DFT results

Within HISS, W$_{3}$Rh in No. 221 is found to have a calculated band gap of 0.00 eV.
Within HSE06 hybrid DFT, Sn$_{8}$PbSi in No. 82 is found to have a calculated band gap of 0.00 eV.
Within EV93, Li$_{2}$Tl$_{2}$STe$_{3}$ in No. 5 is found to have a calculated band gap of 0.96 eV.
Within HSE06 hybrid DFT, CaCu3Si in I4mm is found to have a calculated band gap of 0.00 eV.